Computed values

Q: What does r2SCAN give for Nb4GeC2 (Cmcm)?
A: The plasma energy is 3.26 eV, the root-mean-square Fermi velocity is 3.88 ×10⁵ m/s, the figure of merit ρ0λ is 18.7 ×10⁻¹⁶ Ω m², the lowest Drude plasma frequency is 2.88 eV, the Drude plasma energy (maximum over directions) is 3.62 eV and the best-axis ρλ is 15.4 ×10⁻¹⁶ Ω m².

Task: estimate the r2SCAN shifted to the HSE06 gap with spin–orbit coupling result for Zr2Ni2InBi (I-42d, no. 122).
Answer: zero-frequency electronic refractive index 4.73, high-frequency dielectric constant 22.4, real part of the complex refractive index at 589 nm 4.60, long-wavelength birefringence 0.004, optical birefringence at 589 nm 0.050 and energy at which direct absorption first reaches 1 per micrometre 0.70 eV

Task: estimate the r2SCAN result for BaRhIrSi2 (I-4m2).
Answer: density of electronic states at εF 0.21 per eV per atom

Task: estimate the HSE06 result for C18H10N4O4Zn (P-1, no. 2).
Answer: theoretical VBM–CBM gap 3.67 eV

Q: What does HSE06 give for CoSnBr6 (C2/c, no. 15)?
A: The maximum magnitude of the atomic-sphere moment μ(Co) is 2.68 μB.

Task: estimate the r2SCAN result for ScPtP (P-6m2, no. 187).
Answer: volume-normalized absorption cross section of a small nanosphere in water (400–700 nm) 14 μm²/μm³ and volume-normalized absorption cross section of a small nanosphere in water (700–1350 nm) 7.8 μm²/μm³

Task: estimate the r2SCAN result for C15 Au2Bi.
Answer: unscreened Drude plasma energy 4.45 eV, first (lowest) plasmon energy 11.48 eV, solar absorptance αs (opaque) 42 %, luminous transmittance of a 10 nm thick film 18 % and ⟨ε2^inter⟩ (800–2500 nm) 29

Q: What does r2SCAN+rVV10 give for Ba2LaAl2As4 (C2/m, no. 12)?
A: The plasma energy is 2.44 eV, the root-mean-square Fermi velocity is 3.78 ×10⁵ m/s, the figure of merit ρ0λ is 38.4 ×10⁻¹⁶ Ω m², the lowest Drude plasma frequency is 1.37 eV, the Drude plasma energy (maximum over directions) is 3.57 eV and the best-axis ρλ is 21.4 ×10⁻¹⁶ Ω m².

Q: What does r2SCAN+rVV10 give for C13H14BrN3O2 (P-1)?
A: The conduction-band effective mass is 6.00 m₀.

Q: What does r2SCAN give for Mg2Ga7Al2 (P-1)?
A: The partial DOS of Ga 4s states at EF per eV and Ga atom is 0.11, the partial DOS of Ga 4p states at EF per eV and Ga atom is 0.31 and the partial DOS of Al 3p states at EF per eV and Al atom is 0.20.

Q: What does GW (G0W0@r2SCAN) give for KCl?
A: The theoretical smallest valence-to-conduction band separation at the same k-point is 8.60 eV, the QP weight at the VBM is 0.82 and the quasiparticle renormalization factor Z at the CBM is 0.88.
In the lab, it shows a band gap of 8.7 eV.

Task: estimate the r2SCAN result for MgTiAgAu (F-43m, no. 216).
Answer: interband part of Im ε(ω) at a photon energy of 3 eV 12 and interband part of Im ε(ω) at a photon energy of 5 eV 16

Q: What does r2SCAN give for AgBiMoO5 (C2/c, no. 15)?
A: The volume per atom is 18.8 Å³ per atom.

Q: What does r2SCAN+rVV10 give for BiSnTe2 (Cmcm, no. 63)?
A: The average Bader volume per Bi atom is 28.8 Å3, the average Bader volume per Sn atom is 26.2 Å3 and the average Bader volume per Te atom is 36.2 Å3.

Task: estimate the r2SCAN result for the 193Ir Mössbauer spectrum of ScRhIrGa (Pmmm).
Answer: Ir Mössbauer shift δ (w.r.t. Ir metal) -0.10 mm/s

Q: What does r2SCAN give for Pd2Pt (I4/mmm, no. 139)?
A: The interband part of Im ε(ω) at a photon energy of 0.5 eV is 77, the interband part of Im ε(ω) at a photon energy of 0.75 eV is 56, the interband part of Im ε(ω) at a photon energy of 1 eV is 45, the interband part of Im ε(ω) at a photon energy of 1.25 eV is 37, the interband part of Im ε(ω) at a photon energy of 1.5 eV is 31 and the interband part of Im ε(ω) at a photon energy of 2 eV is 18.